Calculated properties

clean W(110) surface, reaction MoF6 → MoF5* + F* at a full inhibitor layer of acetylacetone (enol) (bound by Hacac → C5H7O2* + ½ H2; 2.7 per nm²), lateral cell area 1.48 nm², under 10 Pa of gas by transition-state theory on r2SCAN+rVV10 (remark: not checked against measurements; each molecule is taken to wait as the bound ion; from a constrained structure, not a true saddle; the adsorbed precursor is ionized, so this holds only at about one per cell; the inhibitors move aside, over an unknown barrier; the rate leaves out the wait in a deeper state, so may be far too fast; the top may be a constrained point on the way into the layer; with estimated vibrations) → Arrhenius activation energy of the surface reaction starting from the adsorbed state at 400 °C 0.84 eV, log10(A / s⁻¹) for the reaction from the adsorbed state at 400 °C 12.2, log10 of the forward rate constant from the adsorbed state (s⁻¹) at 400 °C 5.9, log10 of the forward turnover frequency in s⁻¹ at 400 °C, neglecting the reverse reaction 3.9
β-Si$_3$N$_4$(0001) surface terminated with 6.0 OH nm⁻² and 6.0 NH nm⁻², reaction OH* + aniline → NHPh* + H2O, lateral cell area 1.50 nm², under 10 Pa of gas by transition-state theory on optB88-vdW//r2SCAN+rVV10 (remark: r2SCAN+rVV10 missed its lab check on sticking probabilities; the slab has a lower form) → Arrhenius activation energy of the surface reaction starting from the adsorbed state at 250 °C 2.46 eV, log10 of the forward rate constant from the adsorbed state (s⁻¹) at 250 °C -12.0, log10 of the rate constant of the reverse reaction in s⁻¹ at 250 °C -2.1, log10 of the reaction probability per surface collision at 250 °C -21.9
SiOCH, modeled as methylated amorphous SiO$_2$ with 2.8 Si-CH$_3$ and 1.4 OH per nm², reaction OH* + MeSO3H → O3SMe* + H2O (MeSO3H = methanesulfonic acid), lateral cell area 1.45 nm², under 10 Pa of gas by transition-state theory on HSE06-D3(BJ)//r2SCAN+rVV10 (remark: r2SCAN+rVV10 missed its lab check on sticking probabilities; a higher saddle may lie on the way; a lower path may exist; one patch of a glass that a learned potential made; the saddle covers only part of the step; the slab may have a lower form) → Arrhenius activation energy of the surface reaction starting from the adsorbed state at 250 °C 1.05 eV, log10 of the forward rate constant from the adsorbed state (s⁻¹) at 250 °C 2.2, log10 of the rate constant of the reverse reaction in s⁻¹ at 250 °C 3.8, log10 of the reaction probability per surface collision at 250 °C -6.3